type-B CoSi2(111)/Si(111) contact with Ni dopant on the interfacial Co site (at a coverage of 1.95 × 10¹⁴ atoms cm⁻²) was studied in r²SCAN (remark: the contact is strongly strained; an idealized interface; this method failed its lab check), where its interstitial energy in the silicon interior with respect to the main interface site equals 1.62 eV, its energy for Co-site substitution in the second CoSi2 atomic layer with respect to the main interfacial site equals 0.00 eV and its energy for Co-site substitution in the CoSi2 interior with respect to the main interfacial site equals -0.53 eV.